First-principles data

formula	symmetry	system	method	result
intermetallic Sc2Zr2MoTc7	#160	-	isotropic Eliashberg theory in PBEsol	isotropic Eliashberg T_c 12.8 K
RbIO3	Cmc21	-	DFT (r2SCAN)	net magnetic moment μ 0.00 μB per atom
Sr2AlSiC6	#187	wavelength: 532, thickness: 10	DFT (PBEsol)	minimum plasma frequency over polarization directions 1.95 eV; R(532 nm) 30 %; LSPR quality factor −ε′/ε″ (λ = 532 nm) 0.00; perceptual lightness L* 64; color coordinate a* 8; b* color value (+ yellow, − blue) -13
ZrNi4Be8	I4/mmm	-	DFT (PBE)	D_calc 5.16 g/cc; ΔE vs. competing phases 65 meV/atom; cohesive energy of the solid 4.56 eV/atom; electronic density of states at the Fermi level N(E_F) 0.60 per eV per atom
intermetallic Li2Rh3AgBi3	#193	-	r2SCAN+rVV10	E_f -0.22 eV/atom
PbSbO2Cl	#63	-	hybrid DFT (HSE06)	calculated minimum direct energy gap 2.80 eV
thorium nitride iodide	#129	-	hybrid DFT (HSE06)	V/N 27.3 Å3/atom
intermetallic NbV2	#194	-	DFT (r2SCAN)	spin polarization of the current (negative for minority spin) 0.0 %; smallest principal value of the plasma frequency tensor 2.41 eV; highest Drude plasma frequency along any direction 2.44 eV; resistivity scaling figure of merit ρ_0 × λ 18.8 10⁻¹⁶ Ω m²; best-axis ρλ product 18.4 10⁻¹⁶ Ω m²; worst-axis ρλ product 19.0 10⁻¹⁶ Ω m²
intermetallic Ba2Mg3Cd	#166	-	r2SCAN+rVV10	D_calc 3.93 g/cc; ΔE vs. competing phases 31 meV/atom; cohesive energy of the solid 2.02 eV/atom; electronic density of states at the Fermi level N(E_F) 1.19 per eV per atom
cesium platinide	#129	-	r2SCAN+rVV10	D_calc 6.50 g/cc; cohesive energy of the solid 2.63 eV/atom
K2S2	Immm	-	the Bethe-Salpeter equation (on r2SCAN's bands)	BSE-calculated electron–hole binding energy of the lowest-lying spin-singlet exciton 1.803 eV; splitting between the lowest singlet and the lowest bright exciton 1300 meV; E(first non-dark singlet) − E(S_1) 0.000 meV; total oscillator strength f_tot of the first bright exciton 0.14 per nm³; f_osc (first bright exciton, optimal polarization) 0.4 per nm³; singlet–triplet exchange splitting of the lowest exciton 664.4 meV
ScPd5H4 (scandium palladium hydride)	#65	-	DFT (PBEsol)	ρ(300 K) for 8 nm × 8 nm wire 40.6 μΩ cm
Cd2Ti3O8 (cadmium titanium oxide)	#12	-	DFT (r2SCAN)	net magnetic moment μ 0.00 μB per atom
Ta2BS2	P-3m1	-	DFT (r2SCAN)	E_f -1.06 eV/atom
ThReB4 (thorium rhenium boride)	#65	-	DFT (r2SCAN)	D_calc 11.46 g/cc; ΔE vs. competing phases -17 meV/atom; cohesive energy of the solid 6.91 eV/atom; electronic density of states at the Fermi level N(E_F) 0.21 per eV per atom
Mg2PdIn2	P4mm	-	DFT (r2SCAN)	E_f -0.35 eV/atom